Ta5Te8 in C2/m; r2SCAN+rVV10; theoretical band gap with SOC: 0.00 eV
nickel hydrazinium sulfate in P-1; r2SCAN+U+rVV10; occupation n_3p per S atom: 1.2; normalized first moment of the occupied S 3p projected density of states about the VBM: -6.38 eV; occupation n_2p per O atom: 4.9; normalized first moment of the occupied O 2p projected density of states about the VBM: -3.18 eV
SrLaAgZn in F-43m; DFT (r2SCAN); interband contribution to ε_2 at 0.5 eV: 39; interband contribution to ε_2 at 0.75 eV: 40; interband contribution to ε_2 at 1 eV: 24; interband contribution to ε_2 at 1.25 eV: 15; interband contribution to ε_2 at 1.5 eV: 12; interband contribution to ε_2 at 2 eV: 15
CaRhF6 in P312; DFT (r2SCAN); enthalpy of formation: -2.7 eV/atom
Ba11Sb10 in Immm; r2SCAN+rVV10; mean Bader basin volume V_Bader of Ba: 30.7 Å³; mean Bader basin volume V_Bader of Sb: 48.7 Å³
Y5CTe4 in I4; r2SCAN+rVV10; EFG V_zz (C): 1.97 ×10²¹ V/m²; EFG asymmetry parameter η at the C site: 0.00; EFG V_zz (Te): 4.71 ×10²¹ V/m²; EFG asymmetry parameter η at the Te site: 0.35
La2Pd2Pt6Sb in Amm2; DFT (r2SCAN); occupation n_5d per Pt atom: 9.0; band center ε_5d − E_F of occupied Pt states: -3.21 eV; occupation n_5s per Sb atom: 1.5; band center ε_5s − E_F of occupied Sb states: -10.67 eV; occupation n_5p per Sb atom: 3.3; band center ε_5p − E_F of occupied Sb states: -4.38 eV
MoO2(OH)2·H2O in Pc; r2SCAN+rVV10; hole effective mass at 2° from the c axis: 2.2 m_0; m*_h,b: 11 m_0; m_h at 2° to the (100) plane normal: 16 m_0